{"compound": "a 2-atom Sn cluster on W(110)", "system": "lowest flat-lying form", "method": "r2SCAN+rVV10", "shortest Sn-Sn distance in the cluster [angstrom]": 2.97, "shortest distance to a surface W atom [angstrom]": 2.75, "cluster net charge from Bader analysis [e]": -0.08, "cluster net spin magnetic moment from Hirshfeld analysis [μB]": 0.0, "cluster–support adhesion energy, E_adh (gas-phase cluster fixed in the adsorbed geometry as reference, positive for binding) [eV]": 7.21}
{"compound": "a 6-atom Sn cluster on hydroxylated α-Al2O3(0001), with 15.3 bridging OH per nm²", "system": "lowest heaped or upright form", "method": "r2SCAN+rVV10", "shortest Sn-Sn distance in the cluster [angstrom]": 2.86, "shortest distance to a surface O atom [angstrom]": 2.28, "cluster net charge from Bader analysis [e]": 0.01, "cluster net spin magnetic moment from Hirshfeld analysis [μB]": 0.0, "cluster–support adhesion energy, E_adh (gas-phase cluster fixed in the adsorbed geometry as reference, positive for binding) [eV]": 1.21}
{"compound": "Sn_2 cluster on monolayer WSe2", "system": "energetically best arrangement flat on the substrate", "method": "r2SCAN+rVV10", "shortest Sn-Sn distance in the cluster [angstrom]": 2.80, "shortest distance to a surface Se atom [angstrom]": 2.73, "cluster net charge from Bader analysis [e]": 0.24, "cluster net spin magnetic moment from Hirshfeld analysis [μB]": 0.0, "cluster–support adhesion energy, E_adh (gas-phase cluster fixed in the adsorbed geometry as reference, positive for binding) [eV]": 1.06}
{"compound": "4-atom Sn cluster on bare distorted cubic TaN(100)", "system": "energetically best arrangement flat on the substrate", "method": "DFT-PBEsol", "remark": "a soft, vacancy-free slab, unlike the real crystal", "shortest Sn-Sn distance in the cluster [angstrom]": 3.08, "shortest distance to a surface N atom [angstrom]": 2.27, "cluster net charge from Bader analysis [e]": 0.30, "cluster net spin magnetic moment from Hirshfeld analysis [μB]": 0.0, "cluster–support adhesion energy, E_adh (gas-phase cluster fixed in the adsorbed geometry as reference, positive for binding) [eV]": 8.08}